DFT results

pseudomorphic Pb on bare TaC(100)
functional: rev-vdW-DF2
remark: the same calculation in r2SCAN+rVV10 missed its lab check on wetting; the program warned about an electronic state
Eb per atom at 1 ML vs. free atoms (positive = bound): 3.14 eV

amorphous SiO₂ with 4.1 × 10¹⁴ Si-CH₃ groups/cm², etch step (*O)2Si(CH3)2 + HF(g) + H2O(g) → (*O)SiF(CH3)2 + *OH + H2O(g) (HF breaking the Si-O back bond, with H2O as the proton's relay), at the Si that starts bonded to O at 1.64, O at 1.65, C at 1.84 and C at 1.85 Å, whose 1.65 Å bond breaks, 1.45 nm² cell
functional: r2SCAN+rVV10
remark: a lower adsorbed state, with the proton already passed, may exist; one patch of a glass that a learned potential made; one site of one small amorphous model
zero-point contribution to the activation barrier measured from the adsorbed reactant: -0.04 eV
ΔE_ZPE (coadsorption of both molecules, before reaction): 0.16 eV